Computed values

Calculations on a (110)-oriented surface of tetragonal Mn3Fe3Ni4 [P4/mmm] (6.9 Å thick) with MEAM (force field) yield a surface energy of 1.9 J m-2.

With GGA-PBEsol, we obtain for a (11-20)-oriented surface of rhombohedral Sr3Ni3Ga4 [R3m] (5.1 Å thick) a surface energy of 1.1 J m-2.

With r²SCAN, we obtain for a (11-20)-oriented surface of rhombohedral ZnSe [R3m] (8.0 Å thick) a surface energy of 0.4 J m-2. Measurements on ZnSe (F-43m) find a surface energy of 0.6 J/m² ((110) face, fracture energy, fracture experiments).

With r²SCAN, we obtain for a (100)-oriented surface of tetragonal Co2B [I4/mcm] (4.9 Å thick) (remark: doubtful: it includes the strain energy of another functional's geometry) a surface energy of 3.4 J m-2.

Calculations on the (010) surface of TaNiP [Pnma] (3.6 Å film) with r²SCAN yield a surface energy of 2.2 J m-2.

With HSE, we obtain for a (001)-oriented surface of orthorhombic ScPdIn2 [Cmcm] (14.5 Å thick) (remark: doubtful: it includes the strain energy of another functional's geometry) a surface energy of 1.3 J m-2.

Calculations on a (11-20)-oriented surface of rhombohedral Ti2GeN [R-3m] (6.0 Å thick) with LDA (remark: doubtful: it includes the strain energy of another functional's geometry) yield a surface energy of 2.2 J m-2.

With GGA-PBEsol, we obtain for a (10-11)-oriented surface of rhombohedral LiSnAs [R-3m] (14.4 Å thick) a surface energy of 0.4 J m-2.

Calculations on a (100)-oriented surface of orthorhombic ZrSe2 [Pca21] (13.3 Å thick) with rev-vdW-DF2 (remark: doubtful: it includes the strain energy of another functional's geometry) yield a surface energy of 0.9 J m-2.

Calculations on a (110)-oriented surface of tetragonal In2PAs [P4/mmm] (5.6 Å thick) with r²SCAN yield a surface energy of 0.4 J m-2.

With PET-OMat-S (machine-learned potential), we obtain for a (101)-oriented surface of tetragonal Ti4CrGe3 [I4/mcm] (11.0 Å thick) a surface energy of 1.8 J m-2.

Calculations on the (100) surface of In3Al2P4As [C2] (4.5 Å film) with r²SCAN yield a surface energy of 1.1 J m-2.